DFT results

* β-Si3N4 [P63/m], interstitial N, net spin 1 μB at charge 0 and 0 μB at charge -1, in a metastable form at charge 0: HISS (remark: such values missed their lab check) E<sub>rel</sub> (q = 0, from the q = -1 geometry) 1.65 eV, Huang–Rhys factor in charge state 0, starting from the geometry of charge state -1 33, ħω_eff, charge state q = 0, along the 0/-1 configuration coordinate 45 meV, E<sub>rel</sub> (q = -1, from the q = 0 geometry) 1.74 eV, Huang–Rhys factor in charge state -1, starting from the geometry of charge state 0 30, ħω_eff, charge state q = -1, along the 0/-1 configuration coordinate 54 meV
* monoclinic HfO2 [P21/c], Br on O's site, on the O site with 3 Hf neighbours at a mean 2.08 Å, net spin 0 μB at charge +1 and 1 μB at charge 0: DFT-HSE06 (remark: such values missed their lab check) E<sub>rel</sub> (q = +1, from the q = 0 geometry) 0.94 eV, Huang–Rhys factor in charge state +1, starting from the geometry of charge state 0 24, ħω_eff, charge state q = +1, along the +1/0 configuration coordinate 32 meV, ħω_eff, charge state q = 0, along the +1/0 configuration coordinate 29 meV
* alpha-Al<sub>2</sub>O<sub>3</sub>, Co<sub>i</sub>, net spin 0 μB at charge +3 and 1 μB at charge +2, in a metastable form at charge +2: DD-r2SCAN (remark: a lower electronic state was found; such values missed their lab check) E<sub>rel</sub> (q = +3, from the q = +2 geometry) 1.64 eV, Huang–Rhys factor in charge state +3, starting from the geometry of charge state +2 20, ħω_eff, charge state q = +3, along the +3/+2 configuration coordinate 77 meV, E<sub>rel</sub> (q = +2, from the q = +3 geometry) 1.75 eV, Huang–Rhys factor in charge state +2, starting from the geometry of charge state +3 21, ħω_eff, charge state q = +2, along the +3/+2 configuration coordinate 77 meV
* zinc-blende Si<sub>0.5</sub>Ge<sub>0.5</sub> [#216], V<sub>Si</sub>-Ga<sub>Si</sub> complex, an ordered alloy, net spin 1 μB at charge 0 and 0 μB at charge -1: DFT-HSE06 (remark: the same atoms are lower as another defect; the spin is unsure; may be a broken-symmetry spin state; such values missed their lab check) E<sub>rel</sub> (q = 0, from the q = -1 geometry) 0.07 eV, Huang–Rhys factor in charge state 0, starting from the geometry of charge state -1 6.0, ħω_eff, charge state q = 0, along the 0/-1 configuration coordinate 11 meV, E<sub>rel</sub> (q = -1, from the q = 0 geometry) 0.14 eV, Huang–Rhys factor in charge state -1, starting from the geometry of charge state 0 11, ħω_eff, charge state q = -1, along the 0/-1 configuration coordinate 12 meV
* diamond (C), H<sub>i</sub>, net spin 0 μB at charge +1 and 1 μB at charge 0: DD-r2SCAN (remark: such values missed their lab check) E<sub>rel</sub> (q = +1, from the q = 0 geometry) 0.21 eV, Huang–Rhys factor in charge state +1, starting from the geometry of charge state 0 2.9, ħω_eff, charge state q = +1, along the +1/0 configuration coordinate 73 meV, E<sub>rel</sub> (q = 0, from the q = +1 geometry) 0.96 eV, Huang–Rhys factor in charge state 0, starting from the geometry of charge state +1 8.2, ħω_eff, charge state q = 0, along the +1/0 configuration coordinate 117 meV
* alpha-quartz SiO<sub>2</sub>, As<sub>O</sub>, net spin 0 μB at charge +3 and 1 μB at charge +2: DFT-HSE06 (remark: it has rearranged away from the named sites; an unsure charge correction; a lower state was found; such values missed their lab check) E<sub>rel</sub> (q = +3, from the q = +2 geometry) 1.66 eV, Huang–Rhys factor in charge state +3, starting from the geometry of charge state +2 49, ħω_eff, charge state q = +3, along the +3/+2 configuration coordinate 29 meV, E<sub>rel</sub> (q = +2, from the q = +3 geometry) 2.09 eV, Huang–Rhys factor in charge state +2, starting from the geometry of charge state +3 96, ħω_eff, charge state q = +2, along the +3/+2 configuration coordinate 19 meV
* Si, O<sub>i</sub>-H<sub>i</sub> complex, net spin 0 μB at charge +1 and 1 μB at charge 0: HISS (remark: one charge is never the lowest (negative U); such values missed their lab check) E<sub>rel</sub> (q = +1, from the q = 0 geometry) 0.15 eV, Huang–Rhys factor in charge state +1, starting from the geometry of charge state 0 4.3, ħω_eff, charge state q = +1, along the +1/0 configuration coordinate 35 meV, E<sub>rel</sub> (q = 0, from the q = +1 geometry) 0.07 eV, Huang–Rhys factor in charge state 0, starting from the geometry of charge state +1 3.8, ħω_eff, charge state q = 0, along the +1/0 configuration coordinate 19 meV
* InGaZnO4 [P2/m], vacancy of Ga, with its cations ordered, net spin 0 μB at charge -1 and 1 μB at charge -2, in a metastable form at charge -1: DD-r2SCAN (remark: one charge is never the lowest (negative U); the same atoms are lower as another defect; a lower electronic state was found; such values missed their lab check) E<sub>rel</sub> (q = -1, from the q = -2 geometry) 0.78 eV, Huang–Rhys factor in charge state -1, starting from the geometry of charge state -2 25, ħω_eff, charge state q = -1, along the -1/-2 configuration coordinate 24 meV, E<sub>rel</sub> (q = -2, from the q = -1 geometry) 0.86 eV, Huang–Rhys factor in charge state -2, starting from the geometry of charge state -1 25, ħω_eff, charge state q = -2, along the -1/-2 configuration coordinate 28 meV
* monoclinic ZrO<sub>2</sub> [#14], Ca<sub>Zr</sub>, net spin 1 μB at charge -1 and 0 μB at charge -2: DFT-r2SCAN (remark: one charge is never the lowest (negative U); from an extrapolated curve; such values missed their lab check) E<sub>rel</sub> (q = -1, from the q = -2 geometry) 0.67 eV, Huang–Rhys factor in charge state -1, starting from the geometry of charge state -2 20
* β-Ga2O3 [C2/m], vacancy of O next to interstitial H, on the O site with 3 Ga neighbours at a mean 1.91 Å, net spin 1 μB at charge +2 and 0 μB at charge +1, in a metastable form at charge +1: DFT-r2SCAN (remark: one charge is never the lowest (negative U); the pair isn't bound at some charges; such values missed their lab check) E<sub>rel</sub> (q = +2, from the q = +1 geometry) 1.18 eV, Huang–Rhys factor in charge state +2, starting from the geometry of charge state +1 41, ħω_eff, charge state q = +2, along the +2/+1 configuration coordinate 24 meV, E<sub>rel</sub> (q = +1, from the q = +2 geometry) 1.13 eV, Huang–Rhys factor in charge state +1, starting from the geometry of charge state +2 37, ħω_eff, charge state q = +1, along the +2/+1 configuration coordinate 25 meV
* AlN, V<sub>Al</sub>-Y<sub>Al</sub> complex, net spin 2 μB at charge +1 and 3 μB at charge 0, in a metastable form at charge 0: DFT-HSE06 (remark: the same atoms are lower as another defect; a lower electronic state was found; such values missed their lab check) E<sub>rel</sub> (q = +1, from the q = 0 geometry) 1.21 eV, Huang–Rhys factor in charge state +1, starting from the geometry of charge state 0 26, ħω_eff, charge state q = +1, along the +1/0 configuration coordinate 42 meV, E<sub>rel</sub> (q = 0, from the q = +1 geometry) 1.17 eV, Huang–Rhys factor in charge state 0, starting from the geometry of charge state +1 24, ħω_eff, charge state q = 0, along the +1/0 configuration coordinate 44 meV
* GaN, V<sub>Ga</sub>-Mn<sub>Ga</sub> complex, net spin 4 μB at charge +1 and 5 μB at charge 0: DD-r2SCAN (remark: the spin is unsure; such values missed their lab check) E<sub>rel</sub> (q = +1, from the q = 0 geometry) 0.65 eV, Huang–Rhys factor in charge state +1, starting from the geometry of charge state 0 11, ħω_eff, charge state q = +1, along the +1/0 configuration coordinate 53 meV, E<sub>rel</sub> (q = 0, from the q = +1 geometry) 0.79 eV, Huang–Rhys factor in charge state 0, starting from the geometry of charge state +1 14, ħω_eff, charge state q = 0, along the +1/0 configuration coordinate 51 meV